{"compound": "Mg5SSe3Te(100) surface", "space_group": "Imm2, orthorhombic", "system": "slab thickness = 4.3 Å", "method": "AM05", "electron affinity [eV]": 2.78}
{"compound": "Ba4AlFeNb2O12", "space_group": "Amm2, orthorhombic", "method": "PET-OMat-S (machine-learned potential)", "remark": "doubtful", "shear modulus (Hill average) [GPa]": 86.82, "Young's modulus (Hill average) [GPa]": 214.4, "highest zone-centre vibration of the computed cell [cm⁻¹]": 822.2, "energy of mixing from Ba2FeNbO6 and Ba2AlNbO6 in the Pmm2 structure [meV/atom]": -4.113, "Poisson's ratio (Hill average)": 0.234, "longitudinal speed of sound in a polycrystal [km/s]": 6.386}
{"compound": "Ga2SbBi(11-20) surface", "space_group": "R3m, rhombohedral", "system": "slab thickness = 6.7 Å", "method": "DFT (PBE)", "remark": "doubtful", "density of states within about 0.2 eV of the Fermi level [states/eV per atom]": 0.091}
{"compound": "WGeSi(100) surface", "space_group": "I4mm, tetragonal", "system": "slab thickness = 8.1 Å", "method": "DFT-LDA", "remark": "doubtful: it includes the strain energy of another functional's geometry", "surface energy [J/m2]": 2.63}